We ran optB88-vdW//rev-vdW-DF2 on the elementary step Si2H6* → 2 SiH3* on a tetragonal MoSi2(112) slab with Si termination and 19.4 Mo/nm² preadsorbed (1.24 nm² of surface per periodic cell) (remark: the same calculation in rev-vdW-DF2 missed its lab check on clean surfaces' barriers; the surface itself rearranges; an adsorbed state may be short-lived; the layer rearranges into a lower form than its reference; the path may rise further; only an estimate, as no saddle converged; further bonds break past the saddle) and found that its reverse activation barrier from the separately adsorbed products is 1.65 eV.